SCAN+rVV10 predicts that Na₃ReH₆ (Fm-3m, no. 225) has a net magnetization of 0.2 μB per atom.

r2SCAN predicts that CaCePd₂As₂ (Pmma, no. 51) (-0.8% uniaxial strain along [001]) has a net magnetization of 0.1 μB per atom.